First-principles data

DFT-r2SCAN run on tetragonal CuGa3As2Te2 (space group P-4m2) finished: volume per atom = 25.0 Å^3/atom
DFT-r2SCAN run on Ti2SnN (space group P63/mmc) finished: volume per atom = 14.6 Å^3/atom